Simulation summary

LiTlPb₂ [P4/mmm, #123] by r²SCAN -> magnetization M 0.00 μB per atom
ZrCd [P4/mmm, #123] by PBEsol with the coupling to phonons -> electronic specific heat coefficient γ 3.03 mJ/(mol K²)
Ni2GeO4 [Fd-3m] by r2SCAN+U, averaged at 300 K -> ⟨mh*⟩ 2.88 m₀
Ta₂BSe₂ [P6₃/mmc, #194] by r2SCAN+D4 -> magnetization M 0.00 μB per atom
PdTeSe [P3m1, #156] by r²SCAN -> volume 22.5 Å^3/atom
LuScNi₂B₈ [Amm2, #38] by PET-OMat, Reuss's bound at 300 K, on a structure that the potential relaxed and DFT didn't -> MLIP-predicted bulk modulus (Reuss average) at 300 K 190.1 GPa
CaPd₂Sn [Fm-3m, #225], wavelength: 633, thickness: 10 by PBE -> smallest principal plasma frequency ħω_p 6.17 eV, reflectivity R(λ = 633 nm) 64 %, LSPR quality factor −ε′/ε″ (λ = 633 nm) 0.77, L* value 77, red–green coordinate a* 9, CIELAB b* 11
SrIrPb₃ [I4mm, #107] by r²SCAN -> enthalpy of formation -0.28 eV/atom
Ra₂BiTaO₆ [R-3, #148] by r²SCAN -> volume 16.3 Å^3/atom
CsSrAu₂Sb₂ [P-3m1, #164] by r²SCAN -> electron-phonon resistivity at 300 K 23.4 μΩ cm
K₄MgAs₂ [R-3m, #166] by r2SCAN+rVV10 -> magnetization M 0.00 μB per atom
Hf₂NH [P3m1, #156] by r²SCAN -> magnetization M 0.00 μB per atom